ZrTiS2Se2 (P-3m1), Bi substituting for Se, 1 in 8 | DFT-LDA | density of states within about 0.4 eV of the Fermi level 0.413 states/eV per atom
MoTaN2 (#164) | r²SCAN | density of states within about 0.4 eV of the Fermi level 0.379 states/eV per atom
CoHfSi (#44), point defect Co_i×, 24-atom supercell, -0.75% in-plane biaxial strain, (110)-oriented in the ordered crystal's frame | vdW-DF-C09 (remark: doubtful) | density of states within about 0.4 eV of the Fermi level 0.770 states/eV per atom
Sn7Ge (P-43m), P substituting for Ge, 1 in 4 | GGA-PBE | density of states within about 0.4 eV of the Fermi level 0.156 states/eV per atom